DFT results

We ran MS1 on P substituting for O (3-fold site) in RbH3O2 (Cc) (1 in 12) and found that its net spin moment of the cell is 1 μB and its largest spin moment on one atom is 0.356 μB. We ran BEEF-vdW on La3Ga3Ge (Imm2) and found that its density of states within about 0.4 eV of the Fermi level is 0.793 states/eV per atom. As measured, BaTiO3 (P4mm) has a band gap of 3.2 eV (undoped). When rhombohedral BaTiO$_3$ is calculated with HSE06 hybrid DFT, the calculated band gap is 4.11 eV. We ran PET-OMat-S (machine-learned potential) on SrCaSi$_2$N$_2$ (#11) and found that its elastic Debye temperature is 451.3 K. When substitutional Ge on the Al site ($\mathrm{Ge_{Al}}$) (site 2 of 4) in In$_3$GaAl$_4$P$_8$ (#156) (1 in 12) is calculated with optB88-vdW (remark: doubtful: it includes the strain energy of another functional's geometry), the substitution energy is 2.04 eV. When Ag$_2$Al$_2$SeS$_3$ (#5) is calculated with WC (remark: doubtful), the hole mass (harmonic mean over directions) is 1.100 m_e. We ran rVV10 on neutral antisite Sn on the S sublattice ($\mathrm{Sn_{S}}$) (site 1 of 8) in ZrTi$_2$SnS$_8$ (#156) (36-atom cell, from the pure elements) and found that its formation energy is 1.50 eV. When substitutional In on the Ir site ($\mathrm{In_{Ir}}$) in L12 VIr$_3$ (1 in 24) is calculated with DFT (PBEsol), the lattice constant a is 3.810 Å, the mean distance from the doped site to its 12 nearest neighbours is 2.766 Å and the change in volume per atom is 1.278 %. When Ti$_5$Cu$_3$ (#123) is calculated with r2SCAN+rVV10, the density of states within about 0.4 eV of the Fermi level is 0.840 states/eV per atom. We ran PET-OMat-S (machine-learned potential) on CoPSe (P21/c) and found that its formation energy is -0.47 eV/atom. We ran PET-OMAD-S (machine-learned potential) on SrYPt$_2$P$_2$ (#164) (remark: without LO-TO splitting) and found that its highest zone-center phonon frequency is 330 cm-1. We ran HISS on substitutional Ba on the Sr site ($\mathrm{Ba_{Sr}}$) (site 1 of 2) in SrAuP (#187) (1 in 12) and found that its density of states within about 0.4 eV of the Fermi level is 0.088 states/eV per atom. We ran HSE06 hybrid DFT on substitutional Co on the Rh site ($\mathrm{Co_{Rh}}$) (14-fold site) in Rh$_3$NiAl$_4$ (#123) (1 in 12) and found that its substitution energy is 1.98 eV. When the (010) surface plane of BaCF (#12) (4.3 Å film) is calculated with HSE06 hybrid DFT, the calculated smallest direct gap is 4.235 eV. We ran DFT (PBEsol) on a (10$\bar{1}$0) slab of NaSrBi (about 7 Å thick (on the ordered crystal's own axes), with Ba for the outermost Sr) and found that its electron affinity is 2.49 eV. When a two-dimensional structure of PdZrWSe$_6$ is calculated with DFT-LDA (remark: doubtful), the work function is 5.72 eV.